Formula & Space group & Case & Theory & Remark & Result \\
\hline
F8 In1 Pd2 & C2/m, No. 12 & neutral hydrogen in an interstitial position (H_i), 33-atom cell & r²SCAN & - & largest shift of a host atom 0.387 Å \\
As1 Nb1 O1 Y1(100) surface & P4/nmm, No. 129 & 5.9 Å film & HSE06 & doubtful: it includes the strain energy of another functional's geometry & surface energy 1.67 J/m2 \\